DFT results

Q: What does transition-state theory on HSE06-D3(BJ)//r2SCAN+rVV10 give for 3-hexyne adsorbed on β-Si3N4(0001) with 6.0 OH and 6.0 NH per nm² (1.50 nm² cell, gas at 10 Pa) (remark: not checked against measurements; the slab has a lower form)?
A: The log10 of the fractional coverage of physisorbed or chemisorbed intact molecules in equilibrium with the gas at 250 °C, not counting reactions is -7.1.

Task: estimate the HSE06 ΔSCF on r2SCAN geometries result for an In atom (with a share of the trapped electrons; neighbours O at 2.10, 2.17, 2.24, 2.37 and 2.49 Å; nearest metal In at 3.07 Å; 1.82 Å from the defect) at an O vacancy holding one H (charge -1; as H on metal; the missing O was bonded to 2 In and 1 Zn; nearest metals In at 1.6 Å, In at 1.8 Å, Zn at 2.3 Å, In at 3.2 Å and In at 3.3 Å) in amorphous indium-zinc oxide (1:1 In:Zn) (remark: not checked against measurements; a learned potential made the glass; the structure isn't a minimum in HSE06; it may ionize in a larger cell; metals trap two of the electrons, and in HSE06 such forms are almost never as stable as charge +1; without the cell's charged background, about 0.2 eV higher per unit of positive charge).
Answer: In 3d core-level shift (CLS) from the mean In binding energy in the pristine film -0.03 eV

Q: What does r2SCAN+rVV10//rev-vdW-DF2 give for Br-precovered Mo(110) (6.2 Br per nm²) with adsorbed CH₃O (1.12 nm² of surface per periodic cell) (remark: the same calculation in rev-vdW-DF2 missed its lab check on clean surfaces)?
A: The formation energy relative to CH₄(g), H₂O(g) and H₂(g) is -0.36 eV and the change in E_ads with respect to the pristine surface (positive = less strongly bound) is 0.21 eV.

Task: estimate the LAK on r2SCAN geometries result for an O atom (bonded to 2 In, 1 Ga and 1 Zn at 1.83 to 2.44 Å) in amorphous phase of In-Ga-Zn-O with 2:2:1 cation stoichiometry (quenched, defect-free, sample ID 1) (remark: such values missed their lab check; a learned potential made the glass).
Answer: nuclear quadrupole coupling constant C_Q of ¹⁷O 2.66 MHz